Computed values

formula  symmetry  system  experimental value  theory  remark  result
TiMoGe4  F222  -  -  r2SCAN+SOC  -  E_form -0.21 eV atom⁻¹
LuCoZn  Imma  -  -  DFT (r2SCAN)  -  lowest zone-centre optic mode frequency (negative when imaginary) 70.74 cm^-1
Ni5Ag  P4/mmm  using the Ni5Cu cell parameters  -  hybrid DFT (HSE06)  -  computed bandgap energy 0.00 eV
PtNi5  P-6m2  +0.75% biaxial strain parallel to (0001)  -  MS-B86bl  doubtful: the cell isn't fully relaxed  total magnetic moment per atom 0.72 Bohr magnetons per atom
Rh4TiAl5  P4/mmm  -  -  DFT (LDA)  -  computed bandgap energy 0.00 eV
CaYIr4  F-43m  +1% biaxial strain in the (001) plane  -  PET-OMat-S (machine-learned potential)  without LO-TO splitting  top zone-centre optical mode 221 cm^-1
TaSi2C3  P3m1  +1% uniaxial strain along [0001]  -  DFT-PBEsol  without LO-TO splitting  top zone-centre optical mode 769 cm^-1
PdNiCuIn  I-4m2  -  -  DFT-PBEsol  -  bulk modulus B_0 164 GPa
K5AuO2Te  P4/mmm  -  -  HSE03+SOC  -  Debye temperature derived from elastic moduli 196.3 K
BeMg3Te4  Cm  -1.5% uniaxial strain along [010]  -  DFT (r2SCAN)  -  volume 30.5 Å³/atom
AgSiAs  R3m  -  -  DFT (r2SCAN)  -  average electron effective mass 0.19 m₀
NiPd2Pt3Sb6  R-3  -  -  MACE-MPA-0 (machine-learned potential)  -  arithmetic mean of the Voigt and Reuss shear moduli 33.82 GPa; modulus of elasticity (Hill average) 92.08 GPa; highest Gamma-point phonon wavenumber of the calculated cell 194.6 cm^-1; mixing energy relative to NiPtSb2 and PdPtSb2 in the P-3m1 structure 6.964 meV atom⁻¹; ν_H 0.361; aggregate compressional wave velocity V_P 3.836 km/s
CaNiAgSi2  I-4m2  -  -  PET-OMat-S (machine-learned potential)  -  bulk modulus B_0 94 GPa
hafnia  P42/nmc  -1.5% biaxial strain parallel to (110)  unstrained HfO2 (monoclinic, P21/c): thermal conductivity 1.14 W/(m K); unstrained HfO2 (phase not stated): thermal conductivity 1.67 W/(m K) (311 K), thermal conductivity 1.14 W/(m K) (298 to 698 K)  PET-OMAD-S (machine-learned potential)  -  lattice thermal conductivity at 300 K, averaged over x, y and z 5.362 W/m-K; κ_L (⊥ c, 300 K) 5.915 W/m-K; c-axis lattice thermal conductivity at 300 K 4.256 W/m-K; direction-averaged lattice contribution to the thermal conductivity at 300 K with every element isotopically pure 5.368 W/m-K
Cs2KRbTe2  P-4m2  -  -  DFT (LDA)  -  computed bandgap energy 1.71 eV
NdHI2  P63/mmc  -  -  rVV10  -  harmonic mean of the directional hole effective masses 3.726 m₀; largest on-site spin moment 2.921 Bohr magnetons